Computed values

[LDA on r²SCAN+rVV10 geometries] Sc in place of Hf at the 180° domain wall on (010) in polar orthorhombic (Pca21) HfO2, with the tetragonal pattern kept and the polar layers in register, charge -1, defect at (0, 0, 0) of the non-polar parent's cell, one defect per 53 Å² of wall (remark: not checked against measurements; uncorrected for its images' field, which can attract the wall): defect–domain-wall binding energy (positive = attractive) = 0.002 eV, abs(ΔE) between the two domains = 0.001 eV
[PBEsol on r²SCAN+rVV10 geometries] Y in place of Hf paired with a vacancy of O at the 180° domain wall on (010) in polar orthorhombic (Pca21) HfO2, with the tetragonal pattern reversed and the polar layers in register, which is locally Pbca, charge +1, defect at (0, 0, 0) and (0.25, -0.25, -0.25) of the non-polar parent's cell, 3-fold O site, one defect per 53 Å² of wall (remark: not checked against measurements; uncorrected for its images' field, which can attract the wall): defect–domain-wall binding energy (positive = attractive) = 0.005 eV, abs(ΔE) between the two domains = 0.196 eV